formula & case & method & remark & result \\
\hline
clean strained Si(001)-(2×1), ε_∥ = −1.5% & reaction AsH3(g) → AsH2* + H* (dissociative adsorption) at the two atoms of one dimer (bare Si and bare Si), 2.29 nm² surface cell & transition-state theory on rev-vdW-DF2//r2SCAN+rVV10 & r2SCAN+rVV10 missed its lab check on barriers & log10 of the reaction rate per free site in s⁻¹ from the gas at 1 Torr and 400 °C 4.1; log10 of the reaction rate per free site in s⁻¹ from the gas at 1 Torr and 600 °C 3.8; log10 of the reaction rate per free site in s⁻¹ from the gas at 1 Torr and 800 °C 3.6; log10 of the reaction rate per free site in s⁻¹ from the gas at 1 Torr and 1000 °C 3.5; base-10 logarithm of the rate constant (s⁻¹) at 400 °C, with the adsorbed state as the initial state 8.8; base-10 logarithm of the rate constant (s⁻¹) at 600 °C, with the adsorbed state as the initial state 9.7 \\
(101)-oriented α-cristobalite SiO₂ with 4.9 single surface silanol groups per square nanometer & etch step (*O)2GeF2 + HCl(g) → (*O)GeClF2 + *OH (HCl breaking the Ge-O back bond; once the site has reacted with 1 HF; Ge in place of the reacting Si atom), 1.63 nm² surface cell & transition-state theory on HSE06-D3(BJ)//r2SCAN+rVV10 with a ωB97M-V cluster correction & r2SCAN+rVV10 missed its lab check on barriers & log10 of the reaction rate per free site in s⁻¹ from the gas phase at 1 Torr and 25 °C -10.6; log10 of the reaction rate per free site in s⁻¹ from the gas phase at 1 Torr and 250 °C -5.1; log10 of the reaction rate per free site in s⁻¹ from the gas phase at 1 Torr and 600 °C -2.0; log10 of the forward rate constant (s⁻¹) at 25 °C, starting from the adsorbed reactant -6.4; log10 of the forward rate constant (s⁻¹) at 250 °C, starting from the adsorbed reactant 1.5; log10 of the forward rate constant (s⁻¹) at 600 °C, starting from the adsorbed reactant 5.8 \\